Fe₃Pt₂Rh (P4/mmm, no. 123) by r2SCAN => ωp 3.57 eV, rms Fermi velocity ⟨v_F²⟩^(1/2) 3.44 ×10⁵ m/s, ρ0 × λ 14.3 ×10⁻¹⁶ Ω m², ωp,min 3.02 eV, largest principal value of ωp 4.46 eV, ρλ product along the best axis 9.83 ×10⁻¹⁶ Ω m²
Ga₂InLaPd₂ (P3̄m1, no. 164) by r2SCAN => worst-axis resistivity scaling figure of merit ρ0 × λ 18.6 ×10⁻¹⁶ Ω m²